Simulation summary

Crystal & Symmetry & System & Functional & Result \\
\hline
Hf5ZrN6 & P-6m2 & -3.6% biaxial strain in the (11-20) plane & PW91 & DOS near E$_F$ (about ±0.4 eV) 0.215 states/eV per atom \\
cubic PtSiV & F$\bar{4}$3m & - & DFT-PBEsol & stiffness matrix element C12 168.2 GPa; stiffness matrix element C44 73.24 GPa; maximum site-projected spin moment 1.005 μB; Voigt-Reuss-Hill Poisson ratio ν$_{VRH}$ 0.375; polycrystalline P-wave velocity 5.189 km/s; polycrystalline shear wave velocity 2.320 km/s \\
rhombohedral CdHgSSe & R3m & - & DFT-HSE06 & calculated E$_g$ 0.77 eV \\
cubic Al$_3$InP$_4$ & P$\bar{4}$3m & uniaxial strain ε = +1% along [001] & mBJ & calculated E$_g$ 2.43 eV \\